## Ga2O3 (C2/c), using the Al2O3 cell parameters
PBE0@PBE results
calculated smallest direct gap: 5.234 eV
experiment: unstrained Ga2O3 (β, C2/m): smallest direct gap = 4.9 eV (ARPES)